1. FeMoCl6 (No. 162), transition: Néel: HSE06 fit to orders mean-field Néel temperature by the fit to orders in HSE06 553 K, Curie-Weiss temperature by the fit to orders in HSE06 -642 K, magnon bandwidth by the fit to orders in HSE06 68 meV
2. K4InTi4SbTe8 (No. 156): PBEsol (remark: the magnetic order is undecided) largest atomic moment 0.87 μB, magnetisation 0.09 T, size of the spin polarisation at Fermi level 56 %, lead of parallel spins over the best other order 0.0 meV per magnetic atom
3. Lu2TaMnC3 (No. 8): r2SCAN formation energy -0.51 eV per atom
4. BaNiS2 (No. 63): r²SCAN+rVV10 density 4.59 g/cm³, energy above competing phases 34 meV/atom, cohesive energy 4.77 eV/atom; vs measured: BaNiS2 (tetragonal, P4/nmm): density 4.94 g/cm³ (single crystal, directly measured density)
5. GdRuO4 (Pca21): HSE06 largest atomic moment 6.85 μB, magnetisation 0.00 T, lead of parallel spins over the best other order -52 meV per magnetic atom
6. RuSi (No. 194): r²SCAN+rVV10 volume 16.6 Å³ per atom
7. Cr2Se3S (No. 6): r²SCAN+rVV10 formation energy -0.69 eV per atom
8. CoScZrO5 (No. 9): r²SCAN+U density 5.19 g/cm³, energy above competing phases 122 meV/atom
9. MgPt3O6 (No. 65): r2SCAN formation energy -1.14 eV per atom
10. Fe2CH4S3 (No. 63): r²SCAN+rVV10 density 2.44 g/cm³, energy above competing phases 93 meV/atom, cohesive energy 3.93 eV/atom
11. Ni4GaAl2 (I4/mmm), (110) surface, no spin: r2SCAN surface energy 1.62 J/m²
12. Ru2P (Fm-3m): r2SCAN shear modulus 51 GPa, Young's modulus 143 GPa
13. Mn3GaN (No. 221): r2SCAN lead of parallel spins with both orders on one structure -108.4 meV per magnetic atom, change of the lead of parallel spins for each 1% more volume 0.43 meV per magnetic atom, size of the moments with parallel spins over that in the opposed order 0.99, excess volume of parallel spins over the opposed order 0.30 %
14. VCr2P3 (No. 193), double counting: fixed, bands: pbesol, kelvin: 600: PBEsol+DMFT at 600 K with a fixed double counting, paramagnetic paramagnet's gap by DMFT 0.0 eV, paramagnet's largest lasting local moment along one axis by DMFT 2.01 μB, largest instantaneous local moment along one axis by DMFT 2.68 μB
15. PON (I212121): derived from diffusion Monte Carlo on cohesion (with LDA's fixed nodes) and from the RPA on formation and cohesion (on r²SCAN's orbitals) shortfall of the RPA's cohesive energy 0.22 eV per atom
16. Cr2InAs3 (No. 156): r²SCAN+rVV10 largest atomic moment 3.38 μB, magnetisation 0.01 T, size of the spin polarisation at Fermi level 8 %, lead of parallel spins over the best other order -157 meV per magnetic atom